DFT results

Within r2SCAN, CaPtSc2O5 (Cmcm) is found to have an E_f of -2.69 eV atom⁻¹.
Within HSE06, Pt2BPS2 (P21) is found to have an E_f of -0.47 eV atom⁻¹.
Within r2SCAN, Rb3BaI5 (P63/mmc) is found to have an E_f of -1.74 eV atom⁻¹.
Cs2CuO2 (I4/mmm) was studied in HSE06, where its E_f equals -0.95 eV atom⁻¹.
Within r2SCAN+rVV10, NHCl (Cm) is found to have an E_f of -0.11 eV atom⁻¹.
KSbAs2O8 (P-3) was studied in r2SCAN, where its E_f equals -1.52 eV atom⁻¹.
LiNH3Cl (P21) was studied in r2SCAN+rVV10, where its E_f equals -0.98 eV atom⁻¹. Measurements on LiNH3Cl (phase not stated) find a formation enthalpy of -121.1 kcal/mol (single crystal).
Within r2SCAN+rVV10, As (Cmce) is found to have an E_f of 0.00 eV atom⁻¹. Experiment gives As (yellow) a formation enthalpy of 15 kJ/mol (298 K, relative to grey As).
Within r2SCAN+U, Fe8Ge3O16 (P1) is found to have an E_f of -1.70 eV atom⁻¹.
RbNaN2O6 (P-6m2) was studied in r2SCAN, where its E_f equals -1.01 eV atom⁻¹.
FeTa3H8 (Pm-3m) was studied in r2SCAN, where its E_f equals -0.04 eV atom⁻¹.
Within r2SCAN+rVV10, Be3HCl5 (Cc) is found to have an E_f of -1.42 eV atom⁻¹.
La2CAs (I-42d) was studied in r2SCAN, where its E_f equals -1.04 eV atom⁻¹.
ThRhAs (F-43m) was studied in r2SCAN, where its E_f equals -1.18 eV atom⁻¹.
Within r2SCAN, YCa2Ge2Si2 (P-4m2) is found to have an E_f of -0.65 eV atom⁻¹.
Within r2SCAN+rVV10, CsTaSe5 (Cmc21) is found to have an E_f of -0.66 eV atom⁻¹.